Calculations on intermetallic NiPd₂Ag₂Al₂ (#139) with r²SCAN yield a density ρ of 8.89 g cm⁻³, an E_compound − E_competing phases of 9 meV/atom, a cohesive energy (E_coh) of 4.22 eV/atom and a total DOS at the Fermi energy of 0.29 per eV per atom.
Calculations on beryllium tantalum nitride (Be₃TaN₃) (#194) with r²SCAN yield a density ρ of 7.51 g cm⁻³, an E_compound − E_competing phases of 158 meV/atom, a cohesive energy (E_coh) of 5.92 eV/atom and a total DOS at the Fermi energy of 0.12 per eV per atom.
Calculations on Nb₃Se₂Te₄ (#12) with rev-vdW-DF2 yield a density ρ of 7.01 g cm⁻³, an E_compound − E_competing phases of -5 meV/atom and a total DOS at the Fermi energy of 0.38 per eV per atom.
With r²SCAN, we obtain for barium magnesium silicide (Ba₃Mg₄Si₄) (#71) a density ρ of 3.61 g cm⁻³, an E_compound − E_competing phases of 61 meV/atom, a cohesive energy (E_coh) of 3.26 eV/atom and a total DOS at the Fermi energy of 0.07 per eV per atom.
Calculations on Ca2Ge3O8 (R-3c) with r²SCAN yield a density ρ of 4.63 g cm⁻³, an E_compound − E_competing phases of 81 meV/atom and a cohesive energy (E_coh) of 5.26 eV/atom.
Calculations on intermetallic NbMnCo₂ (#123) with r²SCAN yield a density ρ of 8.28 g cm⁻³, an E_compound − E_competing phases of 54 meV/atom, a cohesive energy (E_coh) of 4.93 eV/atom and a total DOS at the Fermi energy of 0.53 per eV per atom.
With r2SCAN+rVV10, we obtain for AlBaLa₅O₂Te (#123) a density ρ of 6.48 g cm⁻³, an E_compound − E_competing phases of 158 meV/atom, a cohesive energy (E_coh) of 5.17 eV/atom and a total DOS at the Fermi energy of 0.85 per eV per atom.
Calculations on InMgPTe (#31) with r2SCAN+rVV10 yield a density ρ of 4.27 g cm⁻³, an E_compound − E_competing phases of 56 meV/atom and a cohesive energy (E_coh) of 3.26 eV/atom.
Calculations on palladium tantalum molybdenum nitride (Pd₂Ta₅Mo₂N₆) (#160) with r2SCAN+rVV10 yield a density ρ of 13.38 g cm⁻³, an E_compound − E_competing phases of 34 meV/atom, a cohesive energy (E_coh) of 7.12 eV/atom and a total DOS at the Fermi energy of 0.22 per eV per atom.
Calculations on CsSc3O2N2 (P21/m) with r2SCAN+rVV10 yield a density ρ of 4.28 g cm⁻³, an E_compound − E_competing phases of 32 meV/atom and a cohesive energy (E_coh) of 6.17 eV/atom.
With r²SCAN, we obtain for strontium beryllium germanide (Sr₄Be₄Ge₁₉) (#217) a density ρ of 5.29 g cm⁻³, an E_compound − E_competing phases of 24 meV/atom and a cohesive energy (E_coh) of 3.79 eV/atom.
Calculations on yttrium nickel silicide (Y₃Ni₂Si₃) (#63) with r²SCAN yield a density ρ of 5.33 g cm⁻³, an E_compound − E_competing phases of 4 meV/atom, a cohesive energy (E_coh) of 5.31 eV/atom and a total DOS at the Fermi energy of 0.31 per eV per atom.
When RuO4 (monoclinic, C2/c) is measured, the density is 3.29 g/cm³ (298 K). Calculations on RuO4 (I-43m) with GGA-PBEsol yield a density ρ of 2.79 g cm⁻³ and an E_compound − E_competing phases of 45 meV/atom.
Calculations on intermetallic Li₄BaZn (#65) with r²SCAN yield a density ρ of 2.46 g cm⁻³, an E_compound − E_competing phases of 40 meV/atom, a cohesive energy (E_coh) of 1.67 eV/atom and a total DOS at the Fermi energy of 0.54 per eV per atom.
As measured, Mg2TiO4 (P4122) has a density of 3.52 g/cm³ (tetragonal). With r²SCAN, we obtain for magnesium orthotitanate (#91) a density ρ of 3.55 g cm⁻³, an E_compound − E_competing phases of 5 meV/atom and a cohesive energy (E_coh) of 5.94 eV/atom.
With r2SCAN+rVV10, we obtain for lanthanum aluminum bromide (La₃AlBr₃) (#214) a density ρ of 4.87 g cm⁻³, an E_compound − E_competing phases of 44 meV/atom, a cohesive energy (E_coh) of 4.44 eV/atom and a total DOS at the Fermi energy of 0.43 per eV per atom.
Calculations on rubidium scandium aluminum fluoride (Rb₃Sc₂AlF₁₂) (#144) with r²SCAN yield a density ρ of 3.27 g cm⁻³, an E_compound − E_competing phases of 33 meV/atom and a cohesive energy (E_coh) of 5.13 eV/atom.
With r²SCAN, we obtain for CdHg₅Nb₃Ta₁₈Ti₃ (#8) a density ρ of 14.31 g cm⁻³, an E_compound − E_competing phases of 52 meV/atom, a cohesive energy (E_coh) of 5.98 eV/atom and a total DOS at the Fermi energy of 1.02 per eV per atom.
Calculations on intermetallic ZrTa₂Tl (#129) with r²SCAN yield a density ρ of 12.70 g cm⁻³, an E_compound − E_competing phases of 141 meV/atom, a cohesive energy (E_coh) of 5.87 eV/atom and a total DOS at the Fermi energy of 0.97 per eV per atom.
With r²SCAN, we obtain for ruthenium indium hydride (Ru₈In₂₄H) (#71) (treated as non-magnetic) a density ρ of 8.25 g cm⁻³, a cohesive energy (E_coh) of 3.55 eV/atom and a total DOS at the Fermi energy of 0.257 per eV per atom.
Calculations on sodium lithium molybdenum oxide (NaLi₃MoO₅) (#2) with r2SCAN+U yield a density ρ of 3.64 g cm⁻³ and an E_compound − E_competing phases of 40 meV/atom.
With r2SCAN+rVV10, we obtain for intermetallic AcCu₃ (#147) a density ρ of 8.33 g cm⁻³ and a cohesive energy (E_coh) of 4.00 eV/atom.
As measured, HfGeSe (tetragonal, P4/nmm) has a density of 9.8 g/cm³ (X-ray density from lattice parameters). With r2SCAN+rVV10, we obtain for HfGeSe (I4/mmm) a density ρ of 9.78 g cm⁻³, a cohesive energy (E_coh) of 5.48 eV/atom and a total DOS at the Fermi energy of 0.159 per eV per atom.
With r2SCAN+rVV10, we obtain for Cd₃F₄S (#166) a density ρ of 6.30 g cm⁻³, an E_compound − E_competing phases of 18 meV/atom and a cohesive energy (E_coh) of 3.40 eV/atom.
With r²SCAN, we obtain for Gd2MgHfO6 (P21/c) a density ρ of 8.24 g cm⁻³, an E_compound − E_competing phases of 16 meV/atom and a cohesive energy (E_coh) of 6.92 eV/atom.
Calculations on C₄Hf₄NZr (#12) with r²SCAN yield a density ρ of 11.57 g cm⁻³, an E_compound − E_competing phases of 8 meV/atom, a cohesive energy (E_coh) of 7.92 eV/atom and a total DOS at the Fermi energy of 0.15 per eV per atom.
With r²SCAN, we obtain for sodium bismuth nickel telluride (NaBiNi₂Te₂) (#194) a density ρ of 7.44 g cm⁻³, an E_compound − E_competing phases of 69 meV/atom, a cohesive energy (E_coh) of 3.23 eV/atom and a total DOS at the Fermi energy of 0.51 per eV per atom.
With r2SCANh, we obtain for BiCa₇Ga₁₆S₁₆Se₁₆ (#3) a density ρ of 4.14 g cm⁻³ and an E_compound − E_competing phases of 46 meV/atom.
Calculations on scandium hafnium oxide (Sc₂HfO₅) (#2) with r²SCAN yield a density ρ of 6.23 g cm⁻³, an E_compound − E_competing phases of 38 meV/atom and a cohesive energy (E_coh) of 7.38 eV/atom.
With revTPSS, we obtain for Co3Si (Fm-3m) a density ρ of 8.16 g cm⁻³ and a total DOS at the Fermi energy of 0.77 per eV per atom.
With r²SCAN, we obtain for SnGe9Si6 (F-43m) a density ρ of 4.37 g cm⁻³, an E_compound − E_competing phases of 40 meV/atom and a cohesive energy (E_coh) of 4.10 eV/atom.
With r²SCAN, we obtain for Ca6HgI12 (R-3) a density ρ of 3.93 g cm⁻³, an E_compound − E_competing phases of 41 meV/atom and a cohesive energy (E_coh) of 3.20 eV/atom.